Sc2InAl (space group Fm-3m); r²SCAN; net moment: 0.00 μB/atom
As1 F8 Sb1 (space group P1, triclinic); r²SCAN+D3; net moment: 0.00 μB/atom
Ag1 Fe2 K1 Te4 (space group P2, monoclinic); r²SCAN; net moment: 0.00 μB/atom
Cl6 Li1 Ti2 (space group C2, monoclinic); r²SCAN+U+rVV10; net moment: 0.00 μB/atom
Br1 O6 Sc1 Ta2 (space group Cmcm, orthorhombic); r²SCAN+rVV10; net moment: 0.00 μB/atom
sodium arsenide (Na3As) (space group P63/mmc, hexagonal); HSEsol; net moment: 0.00 μB/atom
potassium astatide (KAt) (space group Pm-3m, cubic); r²SCAN+rVV10; net moment: 0.00 μB/atom
K2PtAs2 (space group Cmmm); optB86b-vdW; net moment: 0.00 μB/atom
LiInPb2 (space group P2/m); r²SCAN; net moment: 0.00 μB/atom
Co1 Pd2 Se4 (space group C2/m, monoclinic); r²SCAN (remark: the magnetic order is undecided); net moment: 0.12 μB/atom
Ba2 Na2 Te3 (space group R-3m, rhombohedral); GGA-PBE; net moment: 0.00 μB/atom
Ca2 O12 Zr5 (space group P-1, triclinic); r²SCAN; net moment: 0.00 μB/atom